DFT-r2SCAN gives BaIr₂Sn₂ in I4/mmm a ΔEf of -0.5 eV/atom.

DFT-PBEsol predicts that CuZrGe in I4/mmm has a ΔEf of -0.7 eV/atom.

SG4 gives Na₂Li₂CaP₂ in R3̄m a ΔEf of -0.6 eV/atom.

DFT-r2SCAN gives YAlF6 in Fm-3m a ΔEf of -4.1 eV/atom.

DFT-PBEsol predicts that Al₂InGaPSb₃ in Amm2 has a ΔEf of -0.1 eV/atom.

DFT-HSE06 gives Cs₃RbAg₂P₂ in Pm a ΔEf of -0.3 eV/atom.

MS0 gives NaLuPoTe in R3m (superlattice period 1 + 1) a ΔEf of -1.1 eV/atom.

DFT-HSE06 predicts that HfMoS₂Te₂ in P3m1 (remark: doubtful: it includes the strain energy of another functional's geometry) has a ΔEf of -0.8 eV/atom.